We ran detailed balance with unit sticking on optB88-vdW//rev-vdW-DF2 on Al(CH3CH(CH2)CH3)2I adsorbed on Al/Cu-terminated θ-CuAl2(101) (remark: the same calculation in rev-vdW-DF2 missed its lab check on binding energies; some starts fell apart, so it may be short-lived) and found that its lg(k_des/s⁻¹) at T = 200 °C is 1.9, its lg(k_des/s⁻¹) at T = 300 °C is 4.7 and its lg(k_des/s⁻¹) at T = 400 °C is 6.7.